Compound & Case & Method & Remark & Result \\
\hline
gaseous GaMe2(SiMe3) & name: dimethyl(trimethylsilyl)gallium & binary-encounter-Bethe (BEB) theory on Hartree-Fock orbitals with an ωB97M-V threshold & this method missed its lab check & peak total electron-impact ionization cross section 21.4 Å² \\
gaseous BH(NEt2) & name: (diethylamido)hydridoboron & binary-encounter-Bethe (BEB) theory on G0W0 levels//ωB97X-D3(BJ) & this method missed its lab check & peak total electron-impact ionization cross section 16.4 Å² \\
gaseous InFCl2 & name: dichlorofluoroindium & binary-encounter-Bethe (BEB) theory on Hartree-Fock orbitals with an ωB97M-V threshold & this method missed its lab check & peak total electron-impact ionization cross section 9.99 Å² \\
gaseous Al(MeCp)Me & name: methyl(methylcyclopentadienyl)aluminium & binary-encounter-Bethe (BEB) theory on Hartree-Fock orbitals with an ωB97M-V threshold & this method missed its lab check & peak total electron-impact ionization cross section 19.9 Å² \\
gaseous SiH2Me2 & name: dimethylsilane & binary-encounter-Bethe (BEB) theory on Hartree-Fock orbitals with an ωB97M-V threshold & this method missed its lab check & peak total electron-impact ionization cross section 9.81 Å² \\
gaseous CoBr3 & name: cobalt tribromide & binary-encounter-Bethe (BEB) theory on G0W0 levels//ωB97X-D3(BJ) & not checked against measurements & peak total electron-impact ionization cross section 15.3 Å²; electron energy at the peak of the ionization cross section 68 eV \\
gaseous BMe2(PH3) & name: dimethyl(phosphine)boron & binary-encounter-Bethe (BEB) theory on G0W0 levels//ωB97X-D3(BJ) & this method missed its lab check & peak total electron-impact ionization cross section 14.6 Å² \\
gaseous PtCl2(CO) & name: carbonyldichloroplatinum & binary-encounter-Bethe (BEB) theory on G0W0 levels//ωB97X-D3(BJ) & not checked against measurements & peak total electron-impact ionization cross section 15.6 Å²; electron energy at the peak of the ionization cross section 76 eV \\
gaseous CuF(NH2) & name: amidofluorocopper & binary-encounter-Bethe (BEB) theory on G0W0 levels//ωB97X-D3(BJ) & not checked against measurements & peak total electron-impact ionization cross section 7.34 Å²; electron energy at the peak of the ionization cross section 116 eV \\
gaseous GaH2(NEt2) & name: (diethylamido)dihydridogallium & binary-encounter-Bethe (BEB) theory on G0W0 levels//ωB97X-D3(BJ) & this method missed its lab check & peak total electron-impact ionization cross section 18.3 Å² \\
gaseous InMe2(SiH3) & name: dimethyl(silyl)indium & binary-encounter-Bethe (BEB) theory on G0W0 levels//ωB97X-D3(BJ) & this method missed its lab check & peak total electron-impact ionization cross section 16.1 Å² \\
gaseous CH2Br & name: bromomethyl radical & binary-encounter-Bethe (BEB) theory on Hartree-Fock orbitals with an ωB97M-V threshold & this method missed its lab check & peak total electron-impact ionization cross section 6.73 Å² \\
gaseous SeMeBr & name: bromo(methyl)selenium & binary-encounter-Bethe (BEB) theory on G0W0 levels//ωB97X-D3(BJ) & this method missed its lab check & peak total electron-impact ionization cross section 12.1 Å² \\
gaseous Ir(OMe)2 & name: dimethoxoiridium & binary-encounter-Bethe (BEB) theory on G0W0 levels//ωB97X-D3(BJ) & not checked against measurements; a ground state's spin is unsure & peak total electron-impact ionization cross section 17.2 Å²; electron energy at the peak of the ionization cross section 76 eV \\
gaseous TaEtCl & name: chloro(ethyl)tantalum & binary-encounter-Bethe (BEB) theory on G0W0 levels//ωB97X-D3(BJ) & not checked against measurements; a ground state's spin is unsure & peak total electron-impact ionization cross section 16.0 Å²; electron energy at the peak of the ionization cross section 64 eV \\
gaseous PCl2(NiPr2) & name: dichloro(diisopropylamino)phosphine & binary-encounter-Bethe (BEB) theory on Hartree-Fock orbitals with an ωB97M-V threshold & this method missed its lab check & peak total electron-impact ionization cross section 26.5 Å² \\